Formula; Space group; Functional; Enthalpy of formation [eV atom⁻¹]
Cl₆MnNa₂Rb; P1, No. 1; r2SCAN+U+rVV10; -1.75
Ag₃Br₂F₆Mn; C2/m, No. 12; r2SCAN+U; -1.57
GdDyH2I4; P-6m2; r2SCAN+rVV10; -1.40
Al₂Ir₃Sr; P6/mmm, No. 191; DFT (r2SCAN); -0.71
C10H24Ga2I6P2; P-1; r2SCAN+rVV10; -0.28
AgCuF₆Ge; P3̄1c, No. 163; DFT (r2SCAN); -1.98
Bi₂Ni; Pnma, No. 62; r2SCAN+rVV10; 0.01
Br₂I₂Te₂; P1, No. 1; r2SCAN+rVV10; -0.16
Co₂Ni₅Pd; Pbam, No. 55; DFT (r2SCAN); 0.04
BCo₃Sn; Pm3̄m, No. 221; DFT (r2SCAN); 0.02
Cs₂F₆ScTl; Fm3̄m, No. 225; DFT (r2SCAN); -3.34
B₂Fe₅P; I4/mcm, No. 140; DFT (r2SCAN); -0.30